Computed values

compound; space group; system; method; result
rhombohedral Nb3Ru4In; No. 166; -; HSE12s; compression modulus 253 GPa
orthorhombic MgLaAlO4; No. 39; -; GGA-PBEsol; volume per atom 13 Å³/atom
trigonal GaAl2P3; No. 156; -0.8% uniaxial strain along [0001]; GFN1-xTB (tight binding); volume per atom 22 Å³/atom
orthorhombic TaV4Mo; No. 65; -; TM; DOS near EF (about ±0.2 eV) 1.286 states/eV per atom